First-principles data

PbSn4SeTe4 (Fmm2), Bi substituting for Te (site 2 of 4), 1 in 12; revPBE (remark: doubtful); net spin magnetization integrated over the cell: 0.347 μB; largest on-site spin moment: 0.099 μB
triclinic CaFeP2O7 (No. 2), neutral point defect Ca_Fe, cell size N_atoms = 44; PBEsol; net spin magnetization integrated over the cell: 12 μB; largest on-site spin moment: 3.351 μB